{"formula": "Pd₈Mg (100) surface", "sg": "I4/mmm, No. 139", "case": "8.3 Å film", "xc": "PET-OMAD-S (machine-learned potential)", "surface energy [J/m2]": 1.93}
{"formula": "scheelite-type BaWO4", "sg": "I41/a", "case": "(001) surface, 6.3 Å film", "xc": "r2SCAN meta-GGA", "surface energy [J/m2]": 0.43}
{"formula": "RhKSe₂ (112̄0) surface", "sg": "R3̄m, No. 166", "case": "9.6 Å film", "xc": "rev-vdW-DF2", "remark": "doubtful: it includes the strain energy of another functional's geometry", "surface energy [J/m2]": 0.80}
{"formula": "Pd3Se", "sg": "Cmcm", "case": "(110) surface, 9.1 Å film", "xc": "BLYP", "remark": "doubtful: it includes the strain energy of another functional's geometry", "surface energy [J/m2]": 0.57}